low-density amorphous InGaZnO4 (5.53 g/cm³), O atom (of a hydroxyl; neighbours Ga at 1.91 Å (which has 4 O), In at 2.08 Å (5 O); H at 0.989 Å; 0.99 Å from the defect) at interstitial H (charge +1; as a hydroxyl; nearest metals Ga at 2.4 Å, Ga at 2.5 Å, In at 2.7 Å, Ga at 2.8 Å and In at 3.5 Å), broadened by 1 eV, energy scale aligned to the experimental peak of ZnO
functional: r²SCAN with half a core hole
remark: such values missed their lab check; a learned potential made the glass
O K-edge absorption onset at a cross section of 0.25 Mb: 533.18 eV
center of gravity of the O K-edge absorption from 528 to 548 eV: 540.34 eV
energy of the 1st of 3 peaks in the oxygen K-edge X-ray absorption spectrum: 536.4 eV
position of the 2nd of 3 oxygen K-edge absorption peaks: 541.1 eV
O K-edge XAS peak energy E_peak (3rd of 3): 546.5 eV

amorphous In-Ga-Zn-O (In:Ga:Zn = 1:4:1), O atom (neighbours Ga at 1.82 Å (which has 4 O), Ga at 1.85 Å (4 O), Ga at 1.97 Å (6 O)), non-defective cell, melt-quench realization 8, spectrum broadened by 1 eV, photon energies calibrated using the experimental ZnO peak
functional: LAK with a full core hole on r²SCAN geometries
remark: such values missed their lab check; a learned potential made the glass
O K-edge absorption onset at a cross section of 0.25 Mb: 532.74 eV
center of gravity of the O K-edge absorption from 528 to 548 eV: 538.85 eV
energy of the 1st of 3 peaks in the oxygen K-edge X-ray absorption spectrum: 534.9 eV
position of the 2nd of 3 oxygen K-edge absorption peaks: 537.9 eV
O K-edge XAS peak energy E_peak (3rd of 3): 540.1 eV